rev-vdW-DF2//r2SCAN+rVV10 predicts that the reaction Al-O-H* + LaCp3 → Al-O-La(C5H5)2* + CpH (next cycle's ligand exchange; following O-H* + AlMe3 → O-AlMe2* + CH4 and then O-AlMe2* + H2O → O-AlMe(OH)* + CH4 and then O-AlMe(OH)* + H2O → O-Al(OH)2* + CH4; the grafted Al is bonded to one O and one OH of the surface) on α-cristobalite SiO₂(101) with a single-silanol density of 4.9 nm⁻² (cell area 1.63 nm²) (remark: r2SCAN+rVV10 missed its lab check on barriers; the reference surface relaxed to a lower form; the starting fragment isn't quite the equation's) has an activation energy E_a measured from the adsorbed state of 0.41 eV, a barrier height measured from the separated reactants of -1.01 eV, a reverse energy barrier from the product state before desorption of 0.60 eV and an overall activation energy (maximum energy increase from any state to any later state, including desorption) of 0.82 eV.